Q: What does r2SCAN+rVV10//rev-vdW-DF2 give for the reaction Hf(N(CH3)2)3(NH3)* → Hf(N(CH3)2)3* + NH3* on Hf/N-terminated HfN(100) (remark: the same calculation in rev-vdW-DF2 missed its lab check; the barrier may be too low, as DFT didn't follow the whole path)?
A: The reaction barrier measured from the adsorbed reactant is 0.93 eV.

Q: What does rev-vdW-DF2 give for cyclo[CCCHCH(O)CH]_ad → CHCCCHCHO_ad on the (100) surface of Rh (remark: this method missed its lab check)?
A: The reaction barrier measured from the adsorbed reactant is 1.15 eV.

Task: estimate the optB88-vdW//rev-vdW-DF2 result for the reaction SiH3SiH* → SiH3* + SiH* on Si/Ti-terminated Ti5Si3(0001) (remark: the same calculation in rev-vdW-DF2 missed its lab check; the program warned about an electronic state; an earlier saddle may be higher).
Answer: reaction barrier measured from the adsorbed reactant 0.32 eV

Task: estimate the optB88-vdW//rev-vdW-DF2 result for the elementary step CH3CHCH2* → CH2CHCH2* + H* at the N/Ti-terminated (100) surface of TiN (remark: the same calculation in rev-vdW-DF2 missed its lab check).
Answer: reaction barrier measured from the adsorbed reactant 1.17 eV and transition-state level on the energy profile, with the gas-phase reactant as zero 0.55 eV

Task: estimate the rev-vdW-DF2 result for the elementary step HCHO* ⟶ CH2* + O* on an Ir(111) surface precovered with hexafluoroacetylacetonate at 1.9 nm⁻² (1.61 nm² cell, hfac: hexafluoroacetylacetonate) (remark: this method missed its lab check on clean surfaces' barriers).
Answer: reaction barrier measured from the adsorbed reactant 1.22 eV and reverse barrier height, E_b,rev, from products at infinite separation on the surface 1.28 eV

Q: What does RPBE//rev-vdW-DF2 give for the elementary step CH3CH2I* → CH2CH2I* + H* over Ru(0001) in the presence of 1.3 adsorbed PhEt molecules per nm² (1.59 nm² cell, PhEt: ethylbenzene) (remark: a reactant or product has no intact minimum; further bonds break past the saddle)?
A: The reaction barrier measured from the adsorbed reactant is 0.15 eV.

Task: estimate the optB88-vdW//rev-vdW-DF2 result for the reaction chd* → cyclo[CH2CHCHCHCHCH]* + H* on Mo(110) precovered with 1.1 PhMe per nm² (1.75 nm² cell, chd: 1,3-cyclohexadiene) (remark: the same calculation in rev-vdW-DF2 missed its lab check on clean surfaces' barriers).
Answer: reaction barrier measured from the adsorbed reactant 0.24 eV

Q: What does RPBE//rev-vdW-DF2 give for the reaction Zr(CH3O)* → Zr* + CH3O* on Al-terminated D023-ZrAl3(110)?
A: The reaction barrier measured from the adsorbed reactant is 1.62 eV.

Q: What does rev-vdW-DF2 give for the reaction Al(N(CH3)2)(hfac)* → Al(N(CH3)2)* + hfac* on Al/Cu-terminated θ-CuAl2(101) (hfac: hexafluoroacetylacetonate) (remark: this method missed its lab check; the surface itself rearranges; a much lower path may exist; DFT didn't follow the whole path)?
A: The reaction barrier measured from the adsorbed reactant is 1.69 eV.

Q: What does r2SCAN+rVV10//rev-vdW-DF2 give for the reaction AlH3(N(CH3)3)* → AlH2(N(CH3)3)* + H* on Al-terminated RuAl(100) precovered with 5.6 Cl per nm² (1.07 nm² cell) (remark: the same calculation in rev-vdW-DF2 missed its lab check on clean surfaces' barriers; the search may have missed a lower arrangement of the layer)?
A: The reaction barrier measured from the adsorbed reactant is 0.45 eV and the coverage-induced shift of the transition-state energy from its clean-surface value, both relative to the gas phase is -1.76 eV.

Task: estimate the optB88-vdW//rev-vdW-DF2 result for the elementary step CH3N(CH)NH2* + * → CH3NCH* + NH2* on W(110) (remark: the same calculation in rev-vdW-DF2 missed its lab check).
Answer: reaction barrier measured from the adsorbed reactant 0.20 eV

Q: What does rev-vdW-DF2 give for the bond scission of adsorbed CH3N(CH3)CH2CH(O)N(CH3)CH3 that gives CH3N(CH3)CH2CHN(CH3)CH3* and O* on cobalt (0001) (remark: this method missed its lab check)?
A: The reaction barrier measured from the adsorbed reactant is 0.58 eV.

Q: What does rev-vdW-DF2 give for the reaction Sc(Me-amd)3* → Sc(CH3NC(CH3)NCH2)(Me-amd)2* + H* on Al/Sc-terminated Al3Sc(111) precovered with 3.4 C2H5 per nm² (2.03 nm² cell, Me-amd: N,N'-dimethylacetamidinate) (remark: this method missed its lab check on clean surfaces' barriers)?
A: The reaction barrier measured from the adsorbed reactant is 1.03 eV, the transition-state level on the energy profile, with the gas-phase reactant as zero is -0.38 eV and the coverage-induced shift of the transition-state energy from its clean-surface value, both relative to the gas phase is 1.31 eV.

Q: What does rev-vdW-DF2 give for the reaction AlH(CH3)2* → Al(CH3)2* + H* on Al/Ni-terminated NiAl(110) precovered with 3.7 (Cp) per nm² (1.64 nm² cell) (remark: this method missed its lab check on clean surfaces' barriers; the layer rearranges into a higher form than its reference, and a lower one may exist)?
A: The reaction barrier measured from the adsorbed reactant is 0.34 eV.

Task: estimate the RPBE//rev-vdW-DF2 result for the reaction Co(iPr-amd)2* → Co(iPr-amd)* + iPr-amd* on Si-terminated CoSi2(111) precovered with 0.7 iPr-amd per nm² (1.49 nm² cell, iPr-amd: N,N'-diisopropylacetamidinate) (remark: a lower path may have been missed; only an estimate, as no saddle converged; may be bound too weakly, as this method favours another spin; the reactant is unbound in this method, so this means little).
Answer: reaction barrier measured from the adsorbed reactant 1.46 eV

Task: estimate the optB88-vdW//rev-vdW-DF2 result for the reaction Ni(CH2CHCH2)2* → Ni(CH2CHCH2)* + CH2CHCH2* on Ni-terminated δ-Ni2Si(100) (axes b < a < c) precovered with 4.8 I per nm² (1.05 nm² cell) (remark: the same calculation in rev-vdW-DF2 missed its lab check on clean surfaces' barriers; close to its periodic image, so may depend on the cell's size; the layer rearranges into a higher form than its reference, and a lower one may exist).
Answer: reaction barrier measured from the adsorbed reactant 0.55 eV

Task: estimate the optB88-vdW//rev-vdW-DF2 result for the reaction Si3H8* → SiH3SiH2SiH2* + H* on Si-terminated PtSi(011) (axes b < a < c) precovered with 4.4 PF3 per nm² (1.58 nm² cell) (remark: the same calculation in rev-vdW-DF2 missed its lab check on clean surfaces' barriers; the layer has a lower arrangement that the search missed; the search may have missed a lower arrangement of the layer; the saddle is mainly another motion than the bond's breaking).
Answer: reaction barrier measured from the adsorbed reactant 0.64 eV and transition-state level on the energy profile, with the gas-phase reactant as zero -0.10 eV

Task: estimate the RPBE//rev-vdW-DF2 result for the reaction SiCl4* → SiCl3* + Cl* on Si-terminated IrSi(011) (axes b < a < c) precovered with 5.1 F per nm² (1.57 nm² cell) (remark: the barrier may be too high, as the path starts above the reactants' lowest state; the surface itself rearranges; the layer rearranges into a higher form than its reference, and a lower one may exist; the reactant is unbound in this method, so this means little).
Answer: reaction barrier measured from the adsorbed reactant 2.52 eV

Task: estimate the rev-vdW-DF2 result for SiClF* dissociation to SiCl* and F* on Mo/Si-terminated t-MoSi2(110) (remark: this method missed its lab check).
Answer: reaction barrier measured from the adsorbed reactant 0.91 eV

Q: What does rev-vdW-DF2 give for the surface reaction MoP(PF3)(ads) → Mo(PF3)(ads) + P(ads) on the Mo/N-terminated (001) plane of β-Mo2N (remark: this method missed its lab check; the saddle has no imaginary mode on a rigid slab; the barrier may be too low, as DFT didn't follow the whole path)?
A: The reaction barrier measured from the adsorbed reactant is 0.92 eV.

Task: estimate the RPBE//rev-vdW-DF2 result for SiH2I2* → SiHI2* + H* on tetragonal WSi2(112), Si-terminated, 6.4 CH nm⁻² precoverage (1.24 nm² cell) (remark: the surface itself rearranges; the layer rearranges into a higher form than its reference, and a lower one may exist; the saddle is mainly another motion than the bond's breaking; the reactant is unbound in this method, so this means little).
Answer: reaction barrier measured from the adsorbed reactant 0.73 eV

Q: What does RPBE//rev-vdW-DF2 give for the reaction CH3* → CH2* + H* on Si-terminated Mo3Si(110) precovered with 7.4 CH3 per nm² (1.35 nm² cell) (remark: the layer has a lower arrangement that the search missed; the barrier may be too high, as the path starts above the reactants' lowest state)?
A: The reaction barrier measured from the adsorbed reactant is 1.13 eV and the coverage-induced shift of the transition-state energy from its clean-surface value, both relative to the gas phase is 1.30 eV.

Task: estimate the optB88-vdW//rev-vdW-DF2 result for the dissociation of adsorbed SiH3N(CH3)2 into adsorbed N(CH3)2 and SiH3 on Si-terminated NiSi2(111) with 15.6 preadsorbed Ni atoms per nm² (1.15 nm² cell) (remark: the same calculation in rev-vdW-DF2 missed its lab check on clean surfaces' barriers).
Answer: reaction barrier measured from the adsorbed reactant 1.22 eV and transition-state level on the energy profile, with the gas-phase reactant as zero -0.97 eV

Task: estimate the r2SCAN+rVV10//rev-vdW-DF2 result for the reaction COOH* → CO2* + H* on Al-terminated Ni2Al3(10-11) (remark: the same calculation in rev-vdW-DF2 missed its lab check).
Answer: reaction barrier measured from the adsorbed reactant 1.03 eV

Q: What does r2SCAN+rVV10//rev-vdW-DF2 give for the dissociation of adsorbed C2H5 into adsorbed CH3CH and H on Si/Ti-terminated C54 TiSi2(131) (a < b < c setting) (remark: the same calculation in rev-vdW-DF2 missed its lab check)?
A: The reaction barrier measured from the adsorbed reactant is 0.77 eV.

Task: estimate the RPBE//rev-vdW-DF2 result for SiH3Cl(ads) → SiH3(ads) + Cl(ads) over EtCp-precovered (1.9 per nm²) Co/Si-terminated CoSi(100) (1.56 nm² cell) (remark: it may split as it lands).
Answer: reaction barrier measured from the adsorbed reactant 0.55 eV

Q: What does optB88-vdW//rev-vdW-DF2 give for CH2NH* dissociating to CHNH* + H* on Al/Cu-terminated η2-CuAl(001) (b < c < a) (remark: the same calculation in rev-vdW-DF2 missed its lab check)?
A: The reaction barrier measured from the adsorbed reactant is 0.70 eV and the transition-state level on the energy profile, with the gas-phase reactant as zero is -1.59 eV.